Computed values

RbHP2O6 (space group #15) / r2SCAN shifted to the HSE06 gap / refractive index at 589 nm (at 19° from c) 1.50 / refractive index at 589 nm (along b) 1.51 / refractive index at 589 nm (at 34° from a) 1.57
aluminum titanium tungsten oxide AlTiW2O8 (space group #2) / r2SCAN+U / largest spin moment within a sphere 0.87 μB / best other order less best altermagnet -28 meV per magnetic atom
Li2Cr2O7·2H2O (space group #15) / r2SCAN meta-GGA / electrons per atom (filled shells, Cr 3d) 3.9 / band centre from the valence band top (filled shells, Cr 3d) -3.49 eV / electrons per atom (filled shells, O 2p) 4.8 / band centre from the valence band top (filled shells, O 2p) -2.21 eV / electrons per atom (filled shells, H 1s) 0.3 / band centre from the valence band top (filled shells, H 1s) -6.20 eV
BaAlSbSe4 (space group #11) / r2SCAN+rVV10 / theoretical least direct gap 1.97 eV / theoretical band gap with spin-orbit coupling 1.86 eV